Calculated properties

We ran r2SCAN meta-GGA on Sc2RhAl in Fm-3m and found that its absorption cross section per unit volume of a small sphere in water from 400 to 700 nm is 14 μm²/μm³ and its absorption cross section per unit volume of a small sphere in water from 700 to 1350 nm is 9.9 μm²/μm³.

When BaNdInO4 in P21/c is calculated with r2SCAN meta-GGA, the m*_DOS (electrons) is 0.37 m_e, the N_C (300 K) is 5.6e+18 cm^-3, the ΔE to next CB is 0.90 eV, the effective hole mass is 1.9 m_e, the hole density-of-states effective mass is 3.1 m_e and the 300 K effective density of valence-band states N_V is 1.3e+20 cm^-3.

We ran r2SCAN meta-GGA on AuSb2Se in C2/m and found that its resistivity × MFP, worst axis is 8.76 ×10⁻¹⁶ Ω m².

We ran r2SCAN meta-GGA on Y2VCoSi2C in Cm and found that its avg. Bader charge (Y) is 1.71 e, its avg. Bader charge (V) is 0.92 e, its avg. Bader charge (Co) is -0.43 e, its avg. Bader charge (Si) is -1.11 e and its avg. Bader charge (C) is -1.70 e.

When Ag5SbO4 in C2/m is calculated with r2SCAN meta-GGA, the spectral width of the hyperbolic regime is 0.66 eV and the interband ε_2 averaged over 800–2500 nm is 5.0.

When ScPtAg in Cmcm is calculated with r2SCAN meta-GGA, the minimum scandium–platinum bond distance d_min is 2.79 angstrom and the Ag–Ag nearest-neighbor distance is 2.80 angstrom.

We ran r2SCAN meta-GGA on Sc2RuSn2 in C2/m and found that its EFG tensor eigenvalue V_zz for Ru is 6.44 ×10²¹ V/m², its η of the EFG at Ru is 0.00, its modulus of the ruthenium nuclear quadrupole coupling e²Qq/h is 71.6 MHz and its highest Ru NQR frequency is 21.5 MHz.

We ran r2SCAN+rVV10 on V4SiSe4 in Pbam and found that its ΔH_f is -0.82 eV per atom.

We ran r2SCAN meta-GGA on LiSrAmTeO6 in Pc and found that its conduction-band effective mass along b is 6.1 m_e, its electron effective mass along a direction 27° from [101] is 7.9 m_e and its electron effective mass along a direction 8° from [10−1] is 27 m_e.

We ran r2SCAN+rVV10 on TlBiGeS4 in P2_1/c and found that its EFG tensor eigenvalue V_zz for Ge is 2.91 ×10²¹ V/m², its η of the EFG at Ge is 0.71, its modulus of the germanium nuclear quadrupole coupling e²Qq/h is 13.8 MHz and its highest Ge NQR frequency is 2.20 MHz.

When BaTa2Nb2O6 in P4/mmm is calculated with r2SCAN meta-GGA, the absorption cross section per unit volume of a small sphere in water from 400 to 700 nm is 15 μm²/μm³ and the absorption cross section per unit volume of a small sphere in water from 700 to 1350 nm is 6.1 μm²/μm³.

When Ba4CuZn3 in Pmm2 is calculated with r2SCAN meta-GGA, the minimum copper–zinc bond distance d_min is 2.48 angstrom, the Zn–Zn nearest-neighbor distance is 2.51 angstrom, the minimum barium–copper bond distance d_min is 3.37 angstrom and the minimum barium–zinc bond distance d_min is 3.39 angstrom.

We ran HSE06 hybrid DFT on NaSbI4 in C2/m and found that its calculated minimum direct energy gap is 2.17 eV, its calculated energy gap including spin-orbit interaction is 1.74 eV and its calculated min. direct gap (incl. SOC) is 1.83 eV.

We ran r2SCAN meta-GGA on FePd4CuGa2 in P4/mmm and found that its EFG tensor eigenvalue V_zz for Cu is 1.53 ×10²¹ V/m², its η of the EFG at Cu is 0.00, its modulus of the copper nuclear quadrupole coupling e²Qq/h is 8.15 MHz and its highest Cu NQR frequency is 4.07 MHz.

We ran r2SCAN+U on BiMnInO6 in P-31c and found that its m_e* in the ab plane is 0.35 m_e and its electron effective mass along c is 0.52 m_e.

We ran r2SCAN meta-GGA on ruthenium-99 Mössbauer spectra of Zr3RuCu in Cmcm and found that its Ru IS vs. Ru metal is 0.23 mm/s, its quadrupole coupling eQV_zz at the Ru site is 0.09 mm/s, its EFG tensor eigenvalue V_zz for Ru is 1.11 ×10²¹ V/m² and its η of the EFG at Ru is 0.23.

We ran r2SCAN meta-GGA on TiRh2Cd in P4/mmm and found that its ε_2 at 3 eV excluding the intraband (Drude) term is 22 and its ε_2 at 5 eV excluding the intraband (Drude) term is 9.8.

When BaZnMn2F8 in P2/m is calculated with r2SCAN+U shifted to the HSE06 gap, the refractive index n (λ → ∞) is 1.51, the clamped-ion dielectric permittivity ε(∞) is 2.29, the index of refraction at 589 nm is 1.52, the static electronic birefringence is 0.027, the optical birefringence at 589 nm is 0.029 and the Abbe coefficient is 72.

When MgIn4Sn5 in P4/mmm is calculated with r2SCAN meta-GGA, the real part ε_1 of the complex permittivity for 633 nm light is -39 and the imaginary permittivity ε″ at 633 nm is 21.

When Hf3Nb2B6 in Cmmm is calculated with r2SCAN meta-GGA, the CIELAB lightness L* is 73, the a* is -1, the b* is -1 and the C* value in CIELAB color space is 1.

We ran r2SCAN meta-GGA on CaGa2SnO6 in R-3 and found that its modulus of the gallium nuclear quadrupole coupling e²Qq/h is 20.6 MHz, its highest Ga NQR frequency is 10.3 MHz, its EFG tensor eigenvalue V_zz for Sn is 7.19 ×10²¹ V/m², its η of the EFG at Sn is 0.00, its EFG tensor eigenvalue V_zz for O is -3.96 ×10²¹ V/m² and its η of the EFG at O is 0.48.

When BaPt5Ge3 in Cmcm is calculated with r2SCAN meta-GGA, the EFG tensor eigenvalue V_zz for Ba is 3.60 ×10²¹ V/m², the η of the EFG at Ba is 0.86, the modulus of the barium nuclear quadrupole coupling e²Qq/h is 20.5 MHz and the highest Ba NQR frequency is 11.5 MHz.

We ran r2SCAN meta-GGA on LaPtSn2 in Immm and found that its La 5d PDOS at E_F (states/eV/La atom) is 0.54, its La 4f PDOS at E_F (states/eV/La atom) is 0.095, its Pt 5d PDOS at E_F (states/eV/Pt atom) is 0.18, its Sn 5s PDOS at E_F (states/eV/Sn atom) is 0.035 and its Sn 5p PDOS at E_F (states/eV/Sn atom) is 0.26.

When Ti2Ni2Ir2ZnAl in P-4m2 is calculated with r2SCAN meta-GGA, the mean Ti Bader volume is 9.0 Å³, the mean Ni Bader volume is 13.3 Å³, the mean Ir Bader volume is 22.7 Å³, the mean Zn Bader volume is 11.4 Å³ and the mean Al Bader volume is 5.7 Å³.